formula	system	method	remark	lower bound on the uptake rate on Ru(0001) relative to that on HfO2 at 150 °C, as log10	lower bound on the uptake rate on Ru(0001) relative to that on HfO2 at 250 °C, as log10	orders of magnitude by which uptake on Ru(0001) is faster than on HfO2 at 150 °C, upper limit	orders of magnitude by which uptake on Ru(0001) is faster than on HfO2 at 250 °C, upper limit
clean Ru(0001) vs. amorphous HfO2 with 6.7 OH/nm²	initial uptake of tetrakis(dimethylamido)hafnium after the inhibitor (dimethylamino)trimethylsilane (100 Pa; a full layer wherever it stays), p_precursor = 10 Pa	transition-state theory on optB88-vdW//r2SCAN+rVV10 (no better than guessing on published processes)	r2SCAN+rVV10 missed its lab check on sticking probabilities; first steps on ideal surfaces, not a film's selectivity; one patch of a glass that a learned potential made; the limits are for a further step that takes 1 s or no time; this approach missed its lab check on selectivity; uptake on HfO2 is rough; uptake on Ru(0001) may be too high	-11.8	-9.5	1.1	0.8